DFT results

* H-transfer step from adsorbed WHO2Cl to the W(110) surface, WHO2Cl* → WO2Cl* + H*: rev-vdW-DF2 (remark: this method puts whole depositions too far uphill) reaction energy (each species adsorbed separately) -0.45 eV
* gas-phase dissociation Co(tmeda) → Co + tmeda, tmeda: tetramethylethylenediamine: PBE0-D3(BJ)//ωB97X-D3(BJ) (remark: not checked against measurements; a ground state's spin is unsure) bond dissociation energy at 0 K 0.97 eV